At the ωB97M-V/SMD//B3LYP-D4 level, the aqueous oxidation of the Si-Sb bond of SiH2(OH)-SbH2 (a cluster model of antimony-doped silicon) by HO2⁻ (3 further explicit waters, etchant at 1 mol/L, multistep oxidation) (remark: this method missed its lab check) shows a Gibbs energy barrier at 25 °C (largest rise from the reactants or any minimum reached first) of 32.3 kJ/mol, a log10 of the Eyring rate per bond in s⁻¹ (25 °C, 1 mol/L of etchant) of 7.1 and a log10 of the second-order Eyring rate constant per bond in L mol⁻¹ s⁻¹ (25 °C, dilute limit) of 8.9. At the LC-ωPBE-D3(BJ)/SMD//B3LYP-D4 level, HF₂⁻-induced Si–C bond scission in Si(OH)₃–CH₃ (low-k OSG cluster model) in aqueous solution (3 additional explicit H₂O, etchant at 1 mol L⁻¹, alternative pathway (associative) rather than the lowest found) (remark: this method missed its lab check) shows a Gibbs energy barrier at 25 °C (largest rise from the reactants or any minimum reached first) of 166.4 kJ/mol. At the DLPNO-CCSD(T)/CBS//B3LYP-D4 plus ωB97M-V/SMD solvation level, the aqueous-phase Ge–Ge cleavage reaction of GeH₂(GeH₃)-GeH₃ (a cluster model for Ge) with HF (3 more waters included explicitly, 1 mol dm⁻³ etchant, proceeds directly with no adduct) (remark: this method missed its lab check; ωB97M-V's barriers for Ge and SiGe are far above those from measured etch rates) shows a Gibbs energy barrier at 25 °C (largest rise from the reactants or any minimum reached first) of 179.1 kJ/mol and a log10 of the Eyring rate per bond in s⁻¹ (25 °C, 1 mol/L of etchant) of -18.6. At the PBE0-D3(BJ)/SMD//B3LYP-D4 level, hydrolytic Si–N scission by liquid H2O in a Si(NH₂)₂F-NHSiH₃ cluster representing silicon nitride (4 additional explicit water molecules, pure water, associative mechanism) (remark: this method missed its lab check; ωB97M-V's Si-N barriers are far below those from measured etch rates) shows a Gibbs energy barrier at 25 °C (largest rise from the reactants or any minimum reached first) of 50.3 kJ/mol and a log10 of the Eyring rate per bond in s⁻¹ (25 °C, in pure water) of 4.0. At the ωB97M-V/SMD//B3LYP-D4 level, the silicon nitride wet-etch step in which water, aided by NH₃, cleaves the Si-N bond of the model cluster Si(NH₂)₃-NH₂ in aqueous solution (3 additional explicit H₂O, etchant at 1 mol L⁻¹, alternative pathway (associative) rather than the lowest found) (remark: this method missed its lab check; ωB97M-V's Si-N barriers are far below those from measured etch rates) shows a Gibbs energy barrier at 25 °C (largest rise from the reactants or any minimum reached first) of 70.6 kJ/mol. According to LC-ωPBE-D3(BJ)/SMD//B3LYP-D4, the aqueous cleavage of the Si-O bond of Si(OCH3)2(CH=CH2)-OCH3 by acid hydrolysis with H3O⁺ (3 additional explicit water molecules, 1 M etchant, associative mechanism) (remark: this method missed its lab check; probably too high, as the hydronium must stay beside the bond) has a Gibbs energy barrier at 25 °C (largest rise from the reactants or any minimum reached first) of 81.4 kJ/mol and a log10 of the Eyring rate per bond in s⁻¹ (25 °C, 1 mol/L of etchant) of -1.5. According to LC-ωPBE-D3(BJ)/SMD//B3LYP-D4, the aqueous cleavage of the Si-N bond of Si(OH)2-NH in the ring Si(OH)2NH(SiH2NH) (a cluster model of silicon nitride) by HF with H3O⁺ (1 M pre-complexed etchant, +3 explicit H2O, associative route, alternative to the lowest route found) (remark: this method missed its lab check; rough, as a constrained structure stands in for a saddle; ωB97M-V's Si-N barriers are far below those from measured etch rates) has a Gibbs energy barrier at 25 °C (largest rise from the reactants or any minimum reached first) of 15.6 kJ/mol. At the ωB97M-V/SMD//B3LYP-D4 level, the aqueous cleavage of the Si-H bond of Si(OSiH3)3-H (a cluster model of silicon's native oxide) by water (helped by HF) (3 further explicit waters, etchant at 1 mol/L, associative path) (remark: this method missed its lab check) shows a Gibbs energy barrier at 25 °C (largest rise from the reactants or any minimum reached first) of 114.8 kJ/mol, a log10 of the Eyring rate per bond in s⁻¹ (25 °C, 1 mol/L of etchant) of -7.3 and a log10 of the second-order Eyring rate constant per bond in L mol⁻¹ s⁻¹ (25 °C, dilute limit) of -7.3. According to r2SCAN-D4/SMD//B3LYP-D4, the reaction of the HF₂⁻ anion with MoO₂(OH)–OMoO₂OH (model compound for MoO₃) that cleaves the Mo–O linkage in water (3 additional explicit water molecules, 1 M etchant, pathway in which the metal first binds the incoming group) (remark: this method missed its lab check; rough, as its top isn't a saddle; the metal has fewer neighbors than in many solids, so may react far more easily than its film; the metal may hold too few waters; ωB97M-V's barriers on metals are below measured ones; forms with a further bridge, which can be much lower, were left out) has a Gibbs energy barrier at 25 °C (largest rise from the reactants or any minimum reached first) of 31.3 kJ/mol and a log10 of the Eyring rate per bond in s⁻¹ (25 °C, 1 mol/L of etchant) of 7.3. At the PBE0-D3(BJ)/SMD//B3LYP-D4 level, the reaction of HF with GeH₂(OH)–TeGeH₃ (model compound for GeTe) that cleaves the Ge–Te linkage in aqueous solution (3 additional explicit H₂O, etchant at 1 mol L⁻¹, alternative pathway (associative) rather than the lowest found) (remark: this method missed its lab check) shows a Gibbs energy barrier at 25 °C (largest rise from the reactants or any minimum reached first) of 65.7 kJ/mol. According to PBE0-D3(BJ)/SMD//B3LYP-D4, HF₂⁻-mediated cleavage of the Si–O bond of SiF₂-O in cyclic SiF₂O(SiH₂O), a molecular model of strained SiO₂, in water (3 additional explicit H₂O, etchant at 1 mol L⁻¹, alternative pathway (associative) rather than the lowest found) (remark: this method missed its lab check; rough, as a constrained structure stands in for a saddle) has a Gibbs energy barrier at 25 °C (largest rise from the reactants or any minimum reached first) of 33.2 kJ/mol. At the ωB97M-V/SMD//B3LYP-D4 level, aqueous silicon–hydrogen bond oxidation in the SiH(SiH₃)₂–H cluster model of Si with HO₂⁻ as the oxidant (3 additional explicit water molecules, 1 M etchant, stepwise oxidation) (remark: this method missed its lab check; probably too high, as this functional overestimates saddles with a long O-O bond) shows a Gibbs energy barrier at 25 °C (largest rise from the reactants or any minimum reached first) of 85.5 kJ/mol, a log10 of the Eyring rate per bond in s⁻¹ (25 °C, 1 mol/L of etchant) of -2.2 and a log10 of the second-order Eyring rate constant per bond in L mol⁻¹ s⁻¹ (25 °C, dilute limit) of -2.2. At the ωB97M-V/SMD//B3LYP-D4 level, the aqueous-phase oxidation of InCl₂(H₂O)-AsH₂ (a model cluster for InAs) with Br₂ at the In-As bond (etchant conc. 1 M, single-step oxidation, 3 added explicit H₂O) (remark: this method missed its lab check; rough, as its top isn't a saddle; the metal has fewer neighbors than in many solids, so may react far more easily than its film; the metal may hold too few waters; ωB97M-V's barriers on metals are below measured ones) shows a Gibbs energy barrier at 25 °C (largest rise from the reactants or any minimum reached first) of 15.7 kJ/mol and a log10 of the Eyring rate per bond in s⁻¹ (25 °C, 1 mol/L of etchant) of 10.0. According to r2SCAN-D4/SMD//B3LYP-D4, the aqueous cleavage of the Si-N bond of Si(NH2)2-NH in the ring Si(NH2)2NH(SiH2NH) (a cluster model of silicon nitride) by H3PO4 (3 further explicit waters, etchant at 1 mol/L, an alternative to the lowest path found, direct path with no adduct) (remark: this method missed its lab check; rough, as a constrained structure stands in for a saddle; ωB97M-V's Si-N barriers are far below those from measured etch rates) has a Gibbs energy barrier at 25 °C (largest rise from the reactants or any minimum reached first) of 16.8 kJ/mol. According to ωB97M-V/C-PCM//B3LYP-D4, the aqueous cleavage of the Si-O bond of Si(OH)3-OPO(OH)2 (a cluster model of phosphosilicate glass) by F⁻ (3 additional explicit water molecules, 1 M etchant, associative mechanism) (remark: this method missed its lab check) has a Gibbs energy barrier at 25 °C (largest rise from the reactants or any minimum reached first) of 29.1 kJ/mol and a log10 of the Eyring rate per bond in s⁻¹ (25 °C, 1 mol/L of etchant) of 7.7. According to r2SCAN-D4/SMD//B3LYP-D4, the aqueous cleavage of the Al-N bond of [Al(OH)3-NH2]⁻ (a cluster model of AlN in an alkali) by HF with H3O⁺ (microsolvated by 3 additional H2O, c(preassociated etchant) = 1 mol/L, entering ligand first adds to the metal center) (remark: this method missed its lab check; the metal has fewer neighbors than in many solids, so may react far more easily than its film; the metal may hold too few waters; ωB97M-V's barriers on metals are below measured ones) has a Gibbs energy barrier at 25 °C (largest rise from the reactants or any minimum reached first) of 28.4 kJ/mol and a log10 of the Eyring rate per bond in s⁻¹ (25 °C, 1 mol/L of preassociated etchant) of 7.8. According to ωB97M-V/SMD//B3LYP-D4, F⁻-assisted hydrolysis of the Si–Ge bond in SiH₂(GeH₃)-GeH₃ (SiGe cluster model) in aqueous solution (3 more waters included explicitly, 1 mol dm⁻³ etchant, proceeds directly with no adduct) (remark: this method missed its lab check; ωB97M-V's barriers for Ge and SiGe are far above those from measured etch rates) has a Gibbs energy barrier at 25 °C (largest rise from the reactants or any minimum reached first) of 88.9 kJ/mol, a log10 of the Eyring rate per bond in s⁻¹ (25 °C, 1 mol/L of etchant) of -2.8 and a log10 of the second-order Eyring rate constant per bond in L mol⁻¹ s⁻¹ (25 °C, dilute limit) of -2.8. According to ωB97M-V/SMD//B3LYP-D4, the reaction of the OH⁻ anion with Si(CH₂SiH₃)(OH)₂–NHSiH₃ (model compound for SiCN) that cleaves the Si–N linkage in water (3 additional explicit H₂O, etchant at 1 mol L⁻¹, alternative pathway (associative) rather than the lowest found) (remark: this method missed its lab check; ωB97M-V's Si-N barriers are far below those from measured etch rates) has a Gibbs energy barrier at 25 °C (largest rise from the reactants or any minimum reached first) of 76.0 kJ/mol. According to r2SCAN-D4/SMD//B3LYP-D4, the aqueous cleavage of the Si-Si bond of SiH2(OH)-SiH2BH3⁻ (a cluster model of boron-doped silicon) by F⁻ (3 additional explicit H₂O, etchant at 1 mol L⁻¹, alternative pathway (associative) rather than the lowest found) (remark: this method missed its lab check; rough, as a constrained structure stands in for a saddle; continuum solvation is poor at so high a charge) has a Gibbs energy barrier at 25 °C (largest rise from the reactants or any minimum reached first) of 119.3 kJ/mol. At the PBE0-D3(BJ)/SMD//B3LYP-D4 level, the aqueous cleavage of the Si-Si bond of SiH2(OH)-Si(SiH3)(GeH3)2 (a cluster model of SiGe) by HF2⁻ (3 further explicit waters, etchant at 1 mol/L, associative path) (remark: this method missed its lab check) shows a Gibbs energy barrier at 25 °C (largest rise from the reactants or any minimum reached first) of 52.5 kJ/mol and a log10 of the Eyring rate per bond in s⁻¹ (25 °C, 1 mol/L of etchant) of 3.6. According to LC-ωPBE-D3(BJ)/SMD//B3LYP-D4, the aqueous-phase oxidation of Al(OH)₂(H₂O)-SbH₂ (a model cluster for AlSb) with H₂O₂ at the Al-Sb bond (3 additional explicit water molecules, 1 M etchant, stepwise oxidation) (remark: this method missed its lab check; the metal has fewer neighbors than in many solids, so may react far more easily than its film; the metal may hold too few waters; ωB97M-V's barriers on metals are below measured ones) has a Gibbs energy barrier at 25 °C (largest rise from the reactants or any minimum reached first) of 65.8 kJ/mol and a log10 of the Eyring rate per bond in s⁻¹ (25 °C, 1 mol/L of etchant) of 1.3. At the ωB97M-V/C-PCM//B3LYP-D4 level, Si-O bond breaking by H2O, with assistance from NH₃, in the water-solvated Si(OSiH₃)F₂-OSiH₃ cluster model of SiO₂ (3 additional explicit water molecules, 1 M etchant, associative mechanism) (remark: this method missed its lab check) shows a Gibbs energy barrier at 25 °C (largest rise from the reactants or any minimum reached first) of 58.6 kJ/mol and a log10 of the Eyring rate per bond in s⁻¹ (25 °C, 1 mol/L of etchant) of 2.5. According to ωB97M-V/SMD//B3LYP-D4, the hydrolytic scission of the Si–Si bond of the silicon model cluster Si(SiH₃)F₂-SiH₃ in water with F⁻ assistance (3 additional explicit water molecules, 1 M etchant, associative mechanism) (remark: this method missed its lab check) has a Gibbs energy barrier at 25 °C (largest rise from the reactants or any minimum reached first, even off the path) of 70.1 kJ/mol, a log10 of the Eyring rate per bond in s⁻¹ (25 °C, 1 mol/L of etchant) of 0.5 and a log10 of the second-order Eyring rate constant per bond in L mol⁻¹ s⁻¹ (25 °C, dilute limit) of 3.5. According to ωB97M-V/C-PCM//B3LYP-D4, the aqueous etch step in which water breaks the Ge-O bond of Ge(OH)₃-OSi(OH)₃ (cluster model for SiGe oxide) (+3 explicit H2O, pure H2O, associative, not the lowest path found) (remark: this method missed its lab check) has a Gibbs energy barrier at 25 °C (largest rise from the reactants or any minimum reached first) of 56.6 kJ/mol. At the PBE0-D3(BJ)/SMD//B3LYP-D4 level, the aqueous cleavage of the Si-N bond of Si(NHSiH3)(OH)2-NHSiH3 (a cluster model of silicon nitride) by water (3 further explicit waters, in pure water, associative path) (remark: this method missed its lab check; ωB97M-V's Si-N barriers are far below those from measured etch rates) shows a Gibbs energy barrier at 25 °C (largest rise from the reactants or any minimum reached first) of 86.2 kJ/mol and a log10 of the Eyring rate per bond in s⁻¹ (25 °C, in pure water) of -2.3. At the r2SCAN-D4/SMD//B3LYP-D4 level, the reaction of HF with GeH(SiH₃)(OH)–SiH₃ (model compound for SiGe) that cleaves the Ge–Si linkage in aqueous solution (3 additional explicit water molecules, 1 M etchant, associative mechanism) (remark: this method missed its lab check; ωB97M-V's barriers for Ge and SiGe are far above those from measured etch rates) shows a Gibbs energy barrier at 25 °C (largest rise from the reactants or any minimum reached first) of 148.8 kJ/mol and a log10 of the Eyring rate per bond in s⁻¹ (25 °C, 1 mol/L of etchant) of -13.3. At the ωB97M-V/C-PCM//B3LYP-D4 level, aqueous Si-N bond rupture in the Si(OSiH₃)₂(OH)-NHSiH₃ cluster model of Si oxynitride with H₃PO₄ as the etching species (3 additional explicit water molecules, 1 M etchant, associative mechanism) (remark: this method missed its lab check; ωB97M-V's Si-N barriers are far below those from measured etch rates) shows a Gibbs energy barrier at 25 °C (largest rise from the reactants or any minimum reached first) of 42.8 kJ/mol and a log10 of the Eyring rate per bond in s⁻¹ (25 °C, 1 mol/L of etchant) of 5.3. At the r2SCAN-D4/SMD//B3LYP-D4 level, H₃O⁺-mediated Ge–O bond hydrolysis in GeCl(OH)₂–OGeH₃ (GeO₂ cluster model) in aqueous solution (3 additional explicit H₂O, etchant at 1 mol L⁻¹, alternative pathway (associative) rather than the lowest found) (remark: this method missed its lab check) shows a Gibbs energy barrier at 25 °C (largest rise from the reactants or any minimum reached first) of 53.1 kJ/mol. According to r2SCAN-D4/SMD//B3LYP-D4, the aqueous cleavage of the Ga-O bond of Ga(OH)F(H2O)-OGa(OH)2(H2O) (a cluster model of Ga2O3) by HCl (3 further explicit waters, etchant at 1 mol/L, its parts already together, a path on which the metal first binds the new group) (remark: this method missed its lab check; the metal has fewer neighbors than in many solids, so may react far more easily than its film; the metal may hold too few waters; ωB97M-V's barriers on metals are below measured ones; forms with a further bridge, which can be much lower, were left out) has a Gibbs energy barrier at 25 °C (largest rise from the reactants or any minimum reached first) of 40.3 kJ/mol and a log10 of the Eyring rate per bond in s⁻¹ (25 °C, 1 mol/L of preassociated etchant) of 5.7. At the PBE0-D3(BJ)/SMD//B3LYP-D4 level, Ge-Si bond breaking by H2O in the water-solvated Ge(GeH₃)₂(OH)-SiH₃ cluster model of SiGe (3 additional explicit water molecules, pure water, direct pathway without an adduct) (remark: this method missed its lab check; ωB97M-V's barriers for Ge and SiGe are far above those from measured etch rates) shows a Gibbs energy barrier at 25 °C (largest rise from the reactants or any minimum reached first) of 162.0 kJ/mol and a log10 of the Eyring rate per bond in s⁻¹ (25 °C, in pure water) of -15.6. At the PBE0-D3(BJ)/SMD//B3LYP-D4 level, the reaction of the HF₂⁻ anion with GeH(OH)₂–SiH₃ (model compound for SiGe) that cleaves the Ge–Si linkage in water (3 additional explicit H₂O, etchant at 1 mol L⁻¹, alternative pathway (associative) rather than the lowest found) (remark: this method missed its lab check; ωB97M-V's barriers for Ge and SiGe are far above those from measured etch rates) shows a Gibbs energy barrier at 25 °C (largest rise from the reactants or any minimum reached first) of 140.8 kJ/mol. At the PBE0-D3(BJ)/SMD//B3LYP-D4 level, Si-Si bond cleavage in Si(OH)₃-SiH₃ (a cluster model of silicon) by NH₃ in aqueous solution (3 additional explicit water molecules, 1 M etchant, associative mechanism) (remark: this method missed its lab check) shows a Gibbs energy barrier at 25 °C (largest rise from the reactants or any minimum reached first) of 96.9 kJ/mol and a log10 of the Eyring rate per bond in s⁻¹ (25 °C, 1 mol/L of etchant) of -4.2.